Computed values

Within r²SCAN+rVV10, monoclinic RbTlPt3Se4 in Cm, no. 8 is found to have a magnetic moment per atom of 0.00 μB per atom.

PdHg2 in I4/mmm was studied in r²SCAN+rVV10, where its magnetic moment per atom equals 0.00 μB per atom.

Within r²SCAN+rVV10, rhombohedral NaHoS2 in R-3m, no. 166 (remark: 4f moments left out) is found to have a magnetic moment per atom of 0.00 μB per atom.

La2Th in P-3m1 was studied in r2SCAN, where its magnetic moment per atom equals 0.00 μB per atom.

Within r²SCAN+rVV10, monoclinic BaHgBO3 in C2/m, no. 12 is found to have a magnetic moment per atom of 0.00 μB per atom.

trigonal NaPbLaF6 in P3, no. 143 was studied in r²SCAN+rVV10, where its magnetic moment per atom equals 0.00 μB per atom.

Within r2SCAN, Sc3SiS2 in Immm is found to have a magnetic moment per atom of 0.00 μB per atom.

tetragonal Ba4PtS3 in P4/mmm, no. 123 was studied in r2SCAN, where its magnetic moment per atom equals 0.00 μB per atom.